Li4SnO4 [I4/m] was studied in PET-OMAD-S (machine-learned potential), where its G_H equals 17.23 GPa, its Young's modulus (Voigt–Reuss–Hill average) equals 47.34 GPa, its C11 equals 91.76 GPa, its C12 equals 46.39 GPa, its C13 equals 48.86 GPa and its C33 equals 90.17 GPa.

Within rev-vdW-DF2, diamond-cubic germanium [Fd-3m] is found to have a G_H of 41.56 GPa, a Young's modulus (Voigt–Reuss–Hill average) of 100.2 GPa, a C11 of 98.60 GPa, a C12 of 35.92 GPa, a C44 of 50.21 GPa and a Poisson's ratio (Hill) of 0.206. In the lab, it shows a shear modulus of 56.46 GPa, a Young's modulus of 130 GPa, a C11 of 128.5 GPa (300 K), a C12 of 48.3 GPa (single crystal, 298 K), a C44 of 67.3 GPa (single crystal, 298 K) and a Poisson's ratio of 0.27 (diamond, 300 K).

CoCuNi [P3m1] was studied in EAM (force field), where its G_H equals 70.40 GPa, its Young's modulus (Voigt–Reuss–Hill average) equals 183.4 GPa, its C11 equals 276.4 GPa, its C12 equals 108.8 GPa, its C13 equals 82.98 GPa and its C33 equals 291.6 GPa.

Hf3Cr2Al3 [P6_3/mcm] was studied in MACE-MPA-0 (machine-learned potential), where its G_H equals 57.02 GPa, its Young's modulus (Voigt–Reuss–Hill average) equals 148.1 GPa, its C11 equals 205.0 GPa, its C12 equals 110.3 GPa, its C13 equals 63.45 GPa and its C33 equals 218.7 GPa.

Within PET-OMat-S (machine-learned potential), RuNi3Sn4 [R3] is found to have a G_H of 32.23 GPa, a Young's modulus (Voigt–Reuss–Hill average) of 88.66 GPa, a C11 of 155.0 GPa, a C12 of 97.33 GPa, a C13 of 100.4 GPa and a C33 of 163.8 GPa.

Within PET-OMat-S (machine-learned potential), PdPt2Te3 [Cmc21] is found to have a G_H of 12.95 GPa and a Young's modulus (Voigt–Reuss–Hill average) of 37.17 GPa.

Within PET-OMat-S (machine-learned potential), Ba3Sn2O7 [I4/mmm] is found to have a G_H of 60.47 GPa, a Young's modulus (Voigt–Reuss–Hill average) of 152.7 GPa, a C11 of 196.5 GPa, a C12 of 55.96 GPa, a C13 of 66.60 GPa and a C33 of 193.4 GPa.

Mn4GaAlC2 [P-6m2] was studied in SevenNet-0 (machine-learned potential), where its G_H equals 45.84 GPa, its Young's modulus (Voigt–Reuss–Hill average) equals 126.1 GPa, its C11 equals 272.8 GPa, its C12 equals 196.5 GPa, its C13 equals 125.5 GPa and its C33 equals 174.1 GPa.

Within PET-MAD-S 1.6 (machine-learned potential), Hf4AlN3 [P63/mmc] is found to have a G_H of 121.0 GPa, a Young's modulus (Voigt–Reuss–Hill average) of 296.1 GPa, a C11 of 329.7 GPa, a C12 of 94.90 GPa, a C13 of 121.0 GPa and a C33 of 278.3 GPa.

Within MACE-MPA-0 (machine-learned potential), Co3Pd [P-6m2] is found to have a G_H of 86.74 GPa, a Young's modulus (Voigt–Reuss–Hill average) of 225.9 GPa, a C11 of 322.9 GPa, a C12 of 147.2 GPa, a C13 of 104.4 GPa and a C33 of 354.9 GPa.

Within PET-MAD-S 1.6 (machine-learned potential), Sc2InAl3N6 [Amm2] is found to have a G_H of 157.8 GPa, a Young's modulus (Voigt–Reuss–Hill average) of 380.4 GPa, a Poisson's ratio (Hill) of 0.206, a longitudinal acoustic velocity (polycrystalline average) of 9.174 km/s, a S-wave velocity of the polycrystalline material of 5.585 km/s and a Debye temperature derived from elastic moduli of 849.3 K.

CoAl2 [P-3m1] was studied in SevenNet-0 (machine-learned potential), where its G_H equals 29.56 GPa, its Young's modulus (Voigt–Reuss–Hill average) equals 83.90 GPa, its C11 equals 213.3 GPa, its C12 equals 151.9 GPa, its C13 equals 142.5 GPa and its C33 equals 262.8 GPa.